First-principles data

Compound	Space group	Functional	Result
Sc2MgAu4In	R-3m	r²SCAN	EFG V_zz (Sc) 0.29 ×10²¹ V/m²; EFG asymmetry parameter η at the Sc site 0.00; magnitude of e²qQ/h at the Sc site 1.56 MHz; highest pure quadrupole resonance frequency of scandium 0.335 MHz; EFG V_zz (Mg) -0.40 ×10²¹ V/m²; EFG asymmetry parameter η at the Mg site 0.00
tetragonal BaRhZn2In	P4/mmm, tetragonal	r²SCAN	EFG V_zz (Zn) -12.6 ×10²¹ V/m²; EFG asymmetry parameter η at the Zn site 0.02; magnitude of e²qQ/h at the Zn site 37.0 MHz; highest pure quadrupole resonance frequency of zinc 11.1 MHz; EFG V_zz (In) -31.5 ×10²¹ V/m²; EFG asymmetry parameter η at the In site 0.00
La2MgRuC	P4/mmm	r²SCAN	EFG V_zz (La) -28.4 ×10²¹ V/m²; EFG asymmetry parameter η at the La site 0.50; magnitude of e²qQ/h at the La site 141 MHz; highest pure quadrupole resonance frequency of lanthanum 29.5 MHz; EFG V_zz (Mg) -0.86 ×10²¹ V/m²; EFG asymmetry parameter η at the Mg site 0.00
HgZnSe2	Pmn21	r²SCAN+rVV10	EFG V_zz (Zn) -0.84 ×10²¹ V/m²; EFG asymmetry parameter η at the Zn site 0.70; magnitude of e²qQ/h at the Zn site 2.49 MHz; highest pure quadrupole resonance frequency of zinc 0.691 MHz
monoclinic InCr(BF4)2	C2/m, monoclinic	r²SCAN+U	EFG V_zz (In) -19.7 ×10²¹ V/m²; EFG asymmetry parameter η at the In site 0.20; magnitude of e²qQ/h at the In site 367 MHz; highest pure quadrupole resonance frequency of indium 61.0 MHz; EFG V_zz (Cr) 13.6 ×10²¹ V/m²; EFG asymmetry parameter η at the Cr site 0.07
monoclinic TlCr3Se5	C2/m, monoclinic	r²SCAN	EFG V_zz (Tl) -6.77 ×10²¹ V/m²; EFG asymmetry parameter η at the Tl site 0.14
SrYAg2	P4/mmm	r²SCAN	EFG V_zz (Sr) -4.27 ×10²¹ V/m²; EFG asymmetry parameter η at the Sr site 0.00; magnitude of e²qQ/h at the Sr site 31.5 MHz; highest pure quadrupole resonance frequency of strontium 5.25 MHz; EFG V_zz (Y) 2.95 ×10²¹ V/m²; EFG asymmetry parameter η at the Y site 0.00
rhombohedral Ra4AcMn3O12	R-3m, rhombohedral	r²SCAN+U	EFG V_zz (Ac) -35.4 ×10²¹ V/m²; EFG asymmetry parameter η at the Ac site 0.00